{"compound": "Sc₇P₃", "space_group": "P6₃mc", "system": "W replacing Sc (site 1 of 3), substitution level 1/28", "method": "HSE06", "near-Fermi-level density of states (DOS, window half-width ≈ 0.4 eV) [states/eV per atom]": 0.526}
{"compound": "CaY2Al9", "space_group": "R-3m", "system": "Lu substituting for Y, 1 in 8", "method": "PBEsol", "near-Fermi-level density of states (DOS, window half-width ≈ 0.4 eV) [states/eV per atom]": 0.455}
{"compound": "In₂Ag₂MgBa", "space_group": "C2/m", "method": "HSE06", "near-Fermi-level density of states (DOS, window half-width ≈ 0.4 eV) [states/eV per atom]": 0.435}
{"compound": "GaPdY₂", "space_group": "P4/mmm", "system": "Ge replacing Ga, substitution level 1/8", "method": "HSE12s", "near-Fermi-level density of states (DOS, window half-width ≈ 0.4 eV) [states/eV per atom]": 0.461}
{"compound": "Ru3Pt4NiAl4", "space_group": "Cm", "system": "neutral Pt-on-Al antisite (next to 4 Pt and 3 Ru), 36-atom cell", "method": "PBEsol", "near-Fermi-level density of states (DOS, window half-width ≈ 0.4 eV) [states/eV per atom]": 0.726}
{"compound": "L12 Ni₃Mn", "space_group": "Pm3̄m", "system": "Pd replacing Ni, substitution level 1/24", "method": "r2SCAN", "near-Fermi-level density of states (DOS, window half-width ≈ 0.4 eV) [states/eV per atom]": 0.648, "spin polarization around the Fermi energy [%]": -23.29, "net magnetic moment of the simulation cell (spin only) [μB]": 43.3, "largest on-site spin moment [μB]": 3.610}
{"compound": "Sc6ZnIn", "space_group": "P4/mmm", "system": "neutral Sc vacancy (next to 4 In and 8 Sc), 32-atom cell", "method": "HSE06", "near-Fermi-level density of states (DOS, window half-width ≈ 0.4 eV) [states/eV per atom]": 0.983}
{"compound": "Mo₂NbTaP₄", "space_group": "P3m1", "system": "neutral interstitial Nb, supercell of 48 atoms", "method": "PBEsol", "remark": "doubtful: a label or description may not fit the structure that was computed", "near-Fermi-level density of states (DOS, window half-width ≈ 0.4 eV) [states/eV per atom]": 0.447}
{"compound": "InRu₃Sc₂", "space_group": "Cmmm", "system": "neutral missing Sc atom, supercell of 24 atoms", "method": "r2SCAN", "near-Fermi-level density of states (DOS, window half-width ≈ 0.4 eV) [states/eV per atom]": 0.748}
{"compound": "AlMn", "space_group": "Pm3̄m", "system": "Au replacing Mn, substitution level 1/16", "method": "PBEsol", "near-Fermi-level density of states (DOS, window half-width ≈ 0.4 eV) [states/eV per atom]": 0.940, "spin polarization around the Fermi energy [%]": -72.02, "net magnetic moment of the simulation cell (spin only) [μB]": 26.38, "largest on-site spin moment [μB]": 2.298}
{"compound": "MnTe₂", "space_group": "P3̄m1", "method": "MS-B86bl", "near-Fermi-level density of states (DOS, window half-width ≈ 0.4 eV) [states/eV per atom]": 0.385, "spin polarization around the Fermi energy [%]": 61.37, "largest on-site spin moment [μB]": 3.547, "experimental value": "MnTe2 (pyrite, Pa-3): ordered moment 5 μB (for Mn)"}
{"compound": "Bi₃AuPd₁₂", "space_group": "P4/mmm", "system": "Pt replacing Pd (site 2 of 5), substitution level 1/24", "method": "r2SCAN+SOC", "near-Fermi-level density of states (DOS, window half-width ≈ 0.4 eV) [states/eV per atom]": 0.511}
{"compound": "Pd₄Zr₃Sb₄", "space_group": "P1", "system": "neutral missing Pd atom (site 3 of 4), supercell of 33 atoms", "method": "r2SCAN", "near-Fermi-level density of states (DOS, window half-width ≈ 0.4 eV) [states/eV per atom]": 0.328}
{"compound": "AuAgBa₂As₂", "space_group": "P6̄m2", "method": "LDA", "near-Fermi-level density of states (DOS, window half-width ≈ 0.4 eV) [states/eV per atom]": 0.126}
{"compound": "VTa₄HfC₄", "space_group": "P2/m", "system": "N replacing C (next to 2 Hf, 3 Ta and 1 V), substitution level 1/16", "method": "r2SCAN+D3(BJ)-ATM", "near-Fermi-level density of states (DOS, window half-width ≈ 0.4 eV) [states/eV per atom]": 0.338}
{"compound": "Sb₆S₂Se₂Te₅", "space_group": "C2/m", "system": "As replacing Se, with 25% arsenic", "method": "rVV10", "near-Fermi-level density of states (DOS, window half-width ≈ 0.4 eV) [states/eV per atom]": 0.341}
{"compound": "TaNb7AsP7", "space_group": "P2", "system": "neutral Nb vacancy (site 5 of 5), 32-atom cell", "method": "v2-sregTM", "near-Fermi-level density of states (DOS, window half-width ≈ 0.4 eV) [states/eV per atom]": 0.414}
{"compound": "Zn₃Sc₄Si", "space_group": "R3̄m", "method": "TM", "near-Fermi-level density of states (DOS, window half-width ≈ 0.4 eV) [states/eV per atom]": 0.640}
{"compound": "Ti3Ag4", "space_group": "I4/mmm", "method": "PBEsol", "near-Fermi-level density of states (DOS, window half-width ≈ 0.4 eV) [states/eV per atom]": 0.659, "spin polarization around the Fermi energy [%]": 8.01, "largest on-site spin moment [μB]": 0.497}
{"compound": "ThSi2-type YSi2", "space_group": "I41/amd", "system": "Ag substituting for Si, 12.5% Ag", "method": "r2SCAN-L", "near-Fermi-level density of states (DOS, window half-width ≈ 0.4 eV) [states/eV per atom]": 0.335}
{"compound": "Ti₅Ge₂Si", "space_group": "Fmmm", "system": "neutral Si-on-Ge antisite defect, supercell of 32 atoms", "method": "HSE06", "near-Fermi-level density of states (DOS, window half-width ≈ 0.4 eV) [states/eV per atom]": 0.770}
{"compound": "In₃NiPt₂La₃", "space_group": "P31m", "system": "neutral Ni-on-Pt antisite defect, supercell of 27 atoms", "method": "PBEsol", "near-Fermi-level density of states (DOS, window half-width ≈ 0.4 eV) [states/eV per atom]": 0.680}
{"compound": "Si₄CSnGe₂", "space_group": "Cm", "method": "HISS", "near-Fermi-level density of states (DOS, window half-width ≈ 0.4 eV) [states/eV per atom]": 0.056}
{"compound": "Ti₅NbSi₆", "space_group": "Immm", "method": "r2SCAN", "near-Fermi-level density of states (DOS, window half-width ≈ 0.4 eV) [states/eV per atom]": 0.546}